Computed values

Crystal; Symmetry; System; Method; Remark; Result
α-quartz silica; -; Re at the Si position (ReSi), charge 0, spin 1/2, about C2 symmetry, nucleus: Re with 4 O at 1.86 to 1.89 Å, part of the defect and with the most spin; PBEsol on HSE06 geometries; "transition-metal guests' couplings missed their lab check; the orbital term is left out, and may be large"; anisotropic ¹⁸⁷Re hyperfine constant b (A∥ = a + 2b) -219 MHz
alpha-alumina; R-3c; complex formed by an interstitial H atom and Zn at the Al position (H_i–Zn_Al), spin state with total moment 0 μB for defect charge 0 and 1 μB for defect charge -1, metastable form of the defect at charge 0; HISS; "one charge is never the lowest (negative U); one vibration describes it poorly; from an extrapolated curve; such barriers missed their lab check, and real ones can be far lower"; "classical electron capture barrier at charge 0 from the configuration coordinate diagram 0.42 eV; ΔEb for e⁻ capture (Marcus), initial charge state 0 0.24 eV"